[DFT-LDA] monoclinic Zn6CuGaTi4 in P2/m, monoclinic, 1/1 superlattice: density of states within about 0.4 eV of the Fermi level = 0.930 states/eV per atom, spin polarisation near the Fermi level = -10.60 %, largest spin moment on one atom = 0.650 μB
[SCAN+rVV10] rhombohedral TaSeS in R3m, rhombohedral, 4/4 superlattice: density of states within about 0.4 eV of the Fermi level = 0.619 states/eV per atom
[DFT (PBEsol)] rock-salt MnO in Fm-3m (remark: not the ground state): density of states within about 0.4 eV of the Fermi level = 0.507 states/eV per atom, spin polarisation near the Fermi level = 23.98 %, largest spin moment on one atom = 4.119 μB; vs lab value: ordered moment 5 μB (for Mn, neutron diffraction)
[DFT (PBEsol)] tetragonal InCo2Nb2 in P4/mbm, tetragonal: density of states within about 0.4 eV of the Fermi level = 0.702 states/eV per atom